Calculated properties

hybrid DFT (HSE06) predicts that Hf on In's site with added H near the interface of amorphous Al2O3 on bixbyite In2O3(001) (3.7 Å into the bixbyite In2O3 from interface 1) (remark: one site in one model; not checked against measurements) has a binding energy (positive if bound) relative to interstitial H 7.3 Å into the bixbyite In2O3 (Fermi level at the VBM of bixbyite In2O3) of -0.51 eV, a binding energy (positive if bound) relative to interstitial H 7.3 Å into the bixbyite In2O3 (Fermi level at mid-gap of bixbyite In2O3) of -0.51 eV and a binding energy (positive if bound) relative to interstitial H 7.3 Å into the bixbyite In2O3 (Fermi level at the CBM of bixbyite In2O3) of -0.51 eV.